Calculated properties

Formula	Functional	Interface energy [J/m²]
Ti₂AlN/silicon(111) metal-semiconductor junction	r2SCAN	-0.76
Cr₃Ga/aluminum nitride (0001) metal-semiconductor junction	r2SCAN	2.66
Ca₃Au/silicon(111) metal-semiconductor junction	r2SCAN	-0.28
Zr₃Ir/silicon(001) metal-semiconductor junction	r2SCAN	-0.35
V2AlC on Si(110)	r2SCAN	0.40
strontium monosilicide/silicon(001) metal-semiconductor junction, with interfacial In	r2SCAN	0.41
Sc₃Si₅/silicon(111) metal-semiconductor junction	r2SCAN	0.63
Pt₇Cu/germanium(001) metal-semiconductor junction	r2SCAN	-1.02
Rh₂Sn/Ga₂AsSb(001) metal-semiconductor junction	r2SCAN	0.07
PtSn2 on SiGe(001)	r2SCAN	0.60
beryllium/beryllium telluride (110) metal-semiconductor junction	r2SCAN	2.00
HfMo2 on ZnO(10-10)	r2SCAN	-1.79